DFT results

According to OFR2, a Cl dopant on a Se site in YScSe2 (yttrium scandium selenide) in R-3m, #166 (1 in every 14 substituted) (remark: doubtful: it includes the strain energy of another functional's geometry) has a substitutional energy of 1.10 eV.

At the HLE16 level, a thin film exposing the (100) face of BaCdBiF (barium cadmium bismuth fluoride) (film thickness ~9 Å, plane indexed on the ordered lattice, Sb replacing the outermost Bi atoms) shows a valence band maximum below the vacuum level of 3.68 eV.

According to MS0, YRuSn2 intermetallic in Cmcm, #63 has a calculated band gap of 0.00 eV.

According to DFT-LDA, the (10-11) Co surface in P6/mmm, #191 (9.8-Å-thick slab) has a DOS within ~0.2 eV of E_F of 1.128 states/eV per atom, a spin polarisation of the electronic states near the Fermi level of -70.45 % and a highest spin magnetic moment among all atomic sites of 1.790 μB.

According to DFT (PBEsol), the (001) surface plane of MgHf2O5 (magnesium hafnium oxide) in Cmcm, #63 (5.2-Å-thick slab) has an electron affinity χ of 2.20 eV.

At the HSE06 hybrid DFT level, a Fe dopant on a B site in BN in F-43m, #216 (1 in every 27 substituted) shows a calculated occupied-unoccupied gap of 2.911 eV, a total spin magnetic moment of the cell of 5 μB and a highest spin magnetic moment among all atomic sites of 3.574 μB.

At the r2SCAN+D3(BJ)-ATM level, Ca substituting for Ba in Ba2WInO6 in Fm-3m (1 in 8) shows a substitutional energy of 0.93 eV.

At the r2SCAN meta-GGA level, the (10-11) surface plane of Pt2Cu intermetallic in R-3m, #166 (11.6-Å-thick slab) shows a DOS within ~0.2 eV of E_F of 1.021 states/eV per atom.

According to DFT (PBEsol), B3C5Ce2U2 in Pmm2, #25 has a DOS within ~0.4 eV of E_F of 0.820 states/eV per atom.

According to SG4, Zr3InC (zirconium indium carbide) in C2/m, #12 (remark: doubtful: it includes the strain energy of another functional's geometry) has an E_form of -0.57 eV/atom.

At the HSE12s level, Ta4BiS7 (tantalum bismuth sulfide) in C2/m, #12 (small pair separation) shows a DOS within ~0.4 eV of E_F of 0.425 states/eV per atom.

According to DFT (PBEsol), a neutral Zn vacancy defect (site 2 of 2) in BeS2Se2Zn3 in Cmm2, #35 (simulation box of 32 atoms) (remark: doubtful: the moment doesn't fit the electron count, so bands are partly filled on this k-mesh) has a total spin magnetic moment of the cell of 0.746 μB and a highest spin magnetic moment among all atomic sites of 0.084 μB.